When a surface Hf atom (bonded to 5 O, and to F of the adsorbate; 2.0 Å below the adsorbate-free surface's top heavy atom) beside reacted NF3 (split into FN (on O) and 2 × F (on Hf)) on hydroxylated monoclinic HfO2(-111) surface (2.3 terminal OH/nm², 2.3 bridging OH/nm²) (surface concentration Γ = 0.76 nm⁻²) is calculated with r²SCAN on r²SCAN+rVV10 geometries (remark: other products may be lower), the ground-state QTAIM charge of Hf is 2.62 e and the Hf Bader charge (core-hole state, incl. hole charge) is 2.77 e.
When Re incorporated on the Co sublattice in CoSi in P2_13, #198 is calculated with PBEsol (remark: not checked against measurements; it's magnetic in only some functionals), the E_f − E_f,min for Re sites, Co-rich limit bounded by zero native defect formation energy is 0.81 eV, the E_f − E_f,min for Re sites, Si-rich limit bounded by zero native defect formation energy is 0.00 eV and the E_f − E_f,min for Re sites at mid-range chemical potentials is 0.00 eV.
When gaseous MeCp⁺ (triplet, cation of: methylcyclopentadienyl radical) is calculated with ωB97X-D3(BJ) (remark: a ground state's spin is unsure), the C-H bond length (min.) is 1.092 angstrom, the longest C-H bond is 1.108 angstrom, the length of the shortest C-C bond is 1.413 angstrom and the largest bonded C–C distance is 1.479 angstrom.
When the reaction [C5H5N]H* + Ru(EtCp)2 → [C5H5N]Ru(EtCp)* + EtCpH (Ru(EtCp)2 = bis(ethylcyclopentadienyl)ruthenium) at a full inhibitor layer of pyridine (bound by pyridine + H* → C5H6N*; 1.4 per nm²) on a-TiO2 (4.1 OH/nm²) (in-plane cell area 1.46 nm², pressure of the gas 10 Pa) is calculated with transition-state theory on HSE06-D3(BJ)//r²SCAN+rVV10 (remark: not checked against measurements; one patch of a glass that a learned potential made; the reference layer relaxed to a lower form; with estimated vibrations), the log10 of the net rate per site in s⁻¹ at 150 °C, for this reaction in the absence of competing ones is -23.6, the log10 of the net rate per site in s⁻¹ at 250 °C, for this reaction in the absence of competing ones is -19.4 and the log10 of the net rate per site in s⁻¹ at 350 °C, for this reaction in the absence of competing ones is -16.6.